Simulation summary

Formula  System  Functional  Remark  A<sub>iso</sub>(⁶⁹Ga) [MHz]  Smallest-magnitude principal value of the ⁶⁹Ga hyperfine tensor [MHz]  Intermediate-magnitude ⁶⁹Ga A-tensor principal component [MHz]  ⁶⁹Ga HFC tensor principal value of greatest magnitude [MHz]
amorphous InGaZnO<sub>4</sub> with a low mass density of 5.24 g cm⁻³  Ga atom (neighbours O at 1.84, 1.86, 1.87 and 1.89 Å; nearest metal Ga at 3.07 Å; 6.39 Å from the defect) at an O vacancy holding one H (charge 0; as H on metal; the missing O was bonded to 1 In and 2 Zn; nearest metals Zn at 1.9 Å, In at 2.4 Å, Zn at 2.9 Å, Ga at 3.1 Å and Ga at 3.4 Å)  LAK on r2SCAN geometries  not checked against measurements; a learned potential made the glass; the structure isn't a minimum in HSE06; the isotropic part lacks core polarization; this form is never the stable one in HSE06  33.9  32.2  32.7  36.8
amorphous oxide of Ga and Zn in the atomic ratio 5:1  Ga atom (neighbours O at 1.81, 1.84 and 1.86 Å; nearest metal Ga at 2.84 Å; 1.74 Å from the defect) with the most spin in its sphere at an O vacancy holding one H (charge 0; as H on metal; the missing O was bonded to 3 Ga; nearest metals Ga at 1.6 Å, Ga at 1.7 Å, Ga at 1.9 Å, Zn at 3.2 Å and Ga at 3.3 Å)  HSE06 on r2SCAN geometries  not checked against measurements; a learned potential made the glass; this method's Ga and In couplings were 30 to 70% too small in two measured radicals; the isotropic part lacks core polarization; this form is never the stable one in HSE06  1664  1599  1600  1792